Computed values

r2SCAN run on hexagonal La2O3 [P-3m1, trigonal], nearest-neighbor Hf_La–O_i pair, charge +1, at a 6-fold site of O, C1 symmetry, local vibrational mode: the only one found about its light atoms, mainly a stretch of O-O finished: share of the mode's kinetic energy (on the defect's O) = 0.52, share of the mode's kinetic energy (on an O 1.46 Å from the defect's O) = 0.48, angle of the motion from the c axis (for the defect's O) = 54 degrees
PBEsol ΔSCF on r²SCAN+rVV10 geometries run on bare (0001) face of beta-Si3N4, Al atom (bonded to 3 C, and to N of the surface) of intact adsorbed AlEt3, adsorbate coverage of 0.67 per nm² (remark: its lab check passed, but had no case like this; the surface is metastable, as it has a lower form; its calibration, in a metal, may not carry over; at best metastable, as a reacted form is lower) finished: core-level Al 2p3/2 binding energy (from the vacuum level of the adsorbate-free surface, calibrated to one measured line) = 79.27 eV
HSE06 run on amorphous SiO2 on amorphous InGaZnO4 (model 2), added F atom (bonded to 2 In at 2.25 to 2.37 Å with an angle of 102°; 1.9 Å into the amorphous InGaZnO4 from the interface) at an O vacancy with added F (charge +1; 1.9 Å into the amorphous InGaZnO4 from the interface) in a stack (remark: one small model of the interface) finished: intrinsic-atomic-orbital (IAO) charge of F (ground state) = -0.60 e
r2SCAN run on ruthenium silicide (RuSi) [Pm-3m, cubic], under [100] uniaxial compressive stress (remark: past the first instability in r2SCAN) finished: true compressive stress (at 12% compressive strain) = 83.5 GPa, true compressive stress (at 14% compressive strain) = 99.7 GPa, true compressive stress (at 16% compressive strain) = 103.6 GPa, true compressive stress (at 17% compressive strain) = 102.0 GPa, true compressive stress (at 18% compressive strain) = 97.4 GPa
LDA run on La-substituted polar orthorhombic ZrO2 with La on 6.25% of cation sites and 1.56% of the O sites vacant to compensate it, Zr30La2O63 SQS (one configuration), (111) film strained biaxially by +2%, collective polarization reversal, anions crossing the cation planes, Pbcm-mediated (remark: not checked against measurements) finished: switching barrier = 136.7 meV per formula unit, energy of the reversed state relative to the start, with the dopants left in place = -1.3 meV per formula unit, spontaneous polarization (half the charge switched along c) = 69.8 μC/cm²
r²SCAN+rVV10 run on NiCp2 adsorbed on α-quartz SiO2(0001) with 9.7 geminal silanols per nm², molecular adsorption, coverage 0.70 nm⁻² finished: largest change in Ni-C bond length on adsorption = 0.014 Å
RPBE on r²SCAN+rVV10 geometries run on short-circuited W(110)/ZrO2(001)/W(110) capacitor with a polar Pca2_1 film, 8 cation planes thick, bcc W strained to fit the film, abrupt single-domain model, polarization counted from cubic fluorite, with 1/2 O removed for each outermost cation at its top interface, at the top electrode (remark: the same calculation in r2SCAN+rVV10 missed its lab check; includes any change in the interface's bonding) finished: change in the electron barrier on polarization switching (pointing away from the electrode minus toward it) = 0.03 eV
r²SCAN on HSE06 geometries run on monoclinic ZrO2, S_O defect, charge -1, spin 1/2, on the O site with 3 Zr at a mean 2.09 Å, about C1 symmetry, nucleus: Zr with 7 O at 2.07 to 2.28 Å, 3.17 Å from the atom with the most spin (remark: hardly checked against measurements for such a metal; the orbital term is left out, and may be large; the isotropic part lacks core polarization; in a test radical the isotropic part was over 25% off the all-electron value) finished: axial ⁹¹Zr hyperfine coupling b (A∥ = a + 2b) = -6.00 MHz
RPBE//rev-vdW-DF2 run on N2H4 on the Rh(211) surface at a hexafluoroacetylacetonate precoverage of 1.7 nm⁻², 1.78 nm² cell, hfac: hexafluoroacetylacetonate (remark: the same calculation in rev-vdW-DF2 missed its lab check on clean surfaces; the layer rearranges into a higher form than its reference, and a lower one may exist; the layer has a lower arrangement that the search missed; the search may have missed a lower arrangement of the layer) finished: adsorption energy (negative if bound) = -0.97 eV
harmonic transition-state theory on RPBE//rev-vdW-DF2 run on elementary step CHCCCHCCO* + * → CHCCCHC* + CO* on Ir(100) finished: log10 of the forward rate constant in s⁻¹ (200 °C) = 7.7, log10 of the forward rate constant in s⁻¹ (300 °C) = 8.7, log10 of the forward rate constant in s⁻¹ (400 °C) = 9.5, log10 of the backward rate constant in s⁻¹ (300 °C, per site at unit coverages) = 3.3
HSE06 run on cubic SrTiO3 [Pm-3m], Ir on Sr's site, with the pure elements as reservoirs (remark: a hybrid suits this metal reservoir poorly; not checked against measurements) finished: formation energy with Fermi level in mid gap = 7.42 eV, most stable charge with Fermi level in mid gap = 1 e, formation energy with Fermi level at valence band top (charge +4) = 2.30 eV, formation energy with Fermi level at valence band top (charge +3) = 3.12 eV, formation energy with Fermi level at valence band top (charge +2) = 4.24 eV, formation energy with Fermi level at valence band top (charge +1) = 5.76 eV
binary-encounter-Bethe (BEB) theory on G0W0 levels//ωB97X-D3(BJ) run on gaseous ScCp2(SH), name: bis(cyclopentadienyl)(sulfanyl)scandium (remark: not checked against measurements) finished: peak total electron-impact ionization cross section = 32.5 Å², electron energy at the peak of the ionization cross section = 68 eV
HISS run on oxygen vacancy (V_O) in the vicinity of the Si4O5N2/Si(001) interface, 0.6 angstroms inside the Si4O5N2 (amorphous) from interface 1 (remark: one site in one model; a metastable level in HSE06; the same calculation in HSE06 missed its lab check) finished: transition level above valence band of Si (+2/+1) = 0.06 eV
G0W0@r²SCAN + r²SCAN+rVV10 relaxation energies run on Bi3SbTe6 [R-3m, rhombohedral], C_Te defect, chemically ordered alloy, 6c position with a first shell of 3 Bi at a mean radius of 3.07 Å (remark: a lower state may be missing; spin-orbit coupling matters here, and is left out; not converged with the cell's size; not checked against measurements) finished: transition level above valence band (-1/-2) = 0.24 eV
HSE06 run on interstitial O in amorphous In-Ga-O with an In/Ga atomic ratio of 1/5, at a site where it rests at charge 0 as a peroxide ion, with O bonded to Ga at 1.86 Å, Ga at 2.35 Å, and O bonded to Ga at 2.04 Å, Ga at 2.19 Å, In at 2.32 Å, Fermi level at the conduction band minimum, against ½O2 (remark: a learned potential made the glass; not checked against measurements, and a related check on crystals missed; a single hole may be bound too weakly; one site in one model; includes a lasting rearrangement of the glass) finished: formation energy (charge -1) = -0.08 eV
RPBE run on isolated Cu adatom on Au(100) (remark: the same calculation in r2SCAN+rVV10 missed its lab check on metal adatoms) finished: adsorption energy from the free atom (negative if bound) = -2.640 eV
rev-vdW-DF2 run on reaction 2 Ni(CH2CHCH2)Cp(g) + 7 Al(CH3)3(g) + 17/2 H2(g) → Ni2Al3(s) + 2 Al(CH2CHCH2)(CH3)2(g) + 2 AlCp(g) + 17 CH4(g) (remark: this method missed its lab check, putting depositions too far uphill) finished: electronic reaction energy = -14.15 eV, reaction free energy with each gas at 1 bar (200 °C) = -13.24 eV, reaction free energy with each gas at 1 bar (300 °C) = -13.35 eV, reaction free energy with each gas at 1 bar (400 °C) = -13.40 eV
PBEsol on HSE06 geometries run on ZrSiO4 [I4_1/amd, tetragonal], nearest-neighbor F_O–La_Zr pair, charge +1, spin 1/2, about C1 symmetry, nucleus: F with 1 Si at 1.65 Å, 1 La at 2.41 Å and 1 Zr at 2.48 Å, part of the defect, 5.44 Å from the atom with the most spin (remark: the defect's images may have set the spin's place) finished: net spin on the atom (in its Voronoi cell) = 0.000 electrons
r²SCAN on HSE06 geometries run on MgO [Fm-3m], F on O's site next to N on O's site, charge +1, spin 1/2, about C2 symmetry, nucleus: Mg with 5 O at 2.05 to 2.11 Å and 1 N at 2.17 Å, 2.17 Å from the atom with the most spin, mean of 2 alike (remark: the isotropic part lacks core polarization) finished: isotropic ²⁵Mg hyperfine coupling a = -3.51 MHz, axial ²⁵Mg hyperfine coupling b (A∥ = a + 2b) = -1.77 MHz
r²SCAN+rVV10 run on 5-coordinated surface site of GaF3 (01-12), reaction Ga(py)* + 3 F* → Ga vacancy + GaF3(py)(g) (py = pyridine) at a top Ga atom (originally bonded to 5 F), surface unit cell of 2.01 nm² (remark: not checked against measurements) finished: desorption energy of the etch product = 5.19 eV
LAK on r²SCAN geometries run on amorphous In-Zn oxide (In:Zn = 2:1), O atom (bonded to 3 In and 1 Zn; 3.99 Å from the defect) at two interstitial H from a split H2 (charge 0; as one H on metal and a hydroxyl; the metals nearest to either H are Zn at 1.6 Å, Zn at 2.4 Å, In at 2.5 Å, Zn at 2.6 Å and In at 2.7 Å) (remark: such values missed their lab check; a learned potential made the glass) finished: quadrupole coupling C_Q of ¹⁷O = 1.71 MHz
LAK on r²SCAN geometries run on Ga-Zn-O in the amorphous phase (Ga:Zn at. ratio 1:2), Zn atom (with a share of the trapped electrons; neighbours O at 2.03, 2.16 and 2.42 Å; nearest metal Zn at 2.44 Å; 2.08 Å from the defect) at an O vacancy holding one H (charge -1; as H on metal; the missing O was bonded to 1 Ga and 3 Zn; nearest metals Ga at 1.8 Å, Zn at 2.1 Å, Zn at 2.2 Å, Zn at 2.8 Å and Zn at 3.2 Å) (remark: such values missed their lab check; a learned potential made the glass; metals trap two of the electrons, and in HSE06 such forms are almost never as stable as charge +1; the sign means little, as η is near 1) finished: quadrupole coupling C_Q of ⁶⁷Zn = 34.7 MHz, field-gradient asymmetry η = 0.99
binary-encounter-Bethe (BEB) theory on G0W0 levels//ωB97X-D3(BJ) run on gaseous MoCp2H, name: bis(cyclopentadienyl)hydridomolybdenum (remark: not checked against measurements) finished: total electron-impact ionization cross section at 8 eV = 0.745 Å², total electron-impact ionization cross section at 10 eV = 2.15 Å², total electron-impact ionization cross section at 12 eV = 4.42 Å², total electron-impact ionization cross section at 15 eV = 8.38 Å², total electron-impact ionization cross section at 20 eV = 15.1 Å², total electron-impact ionization cross section at 30 eV = 24.4 Å²
RPBE on r²SCAN geometries run on Be substituting for Ni in amorphous Ni55W45, avg. over sites (remark: the same calculation in r2SCAN missed its lab check; a learned potential made the glass; only 2 sites gave a value; sites were chosen for an easy hop of the host's atom) finished: activation energy of the vacancy hop relative to Ni's own (barrier difference less binding) = 0.04 eV